| Crystal | Space group | Method | Bulk modulus B [GPa] |
|---|---|---|---|
| PbNi2SnO6 (lead nickel tin oxide) | #146 | r2SCAN+U | 172 |
| Co-Be compound CoBe2 | #139 | r2SCAN | 179 |
| B12 Cu6 O25 | #1 | r2SCAN+U | 180 |
| NbVC2 (niobium vanadium carbide) | #166 | r2SCAN | 288 |
| Hf-Cu-In compound HfCuIn | #216 | PBEsol | 118 |
| LiTaNb2N4 (lithium tantalum niobium nitride) | #60 | r2SCAN | 271 |
| Ni4AlSi3 (nickel aluminum silicide) | #187 | r2SCAN | 191 |
| Ba2Fe3RuGe4 | C2 | r2SCAN | 65 |